L10 FeNi, (101) slab, 12.3 Å film | GGA-PBE | surface energy 2.13 J m⁻²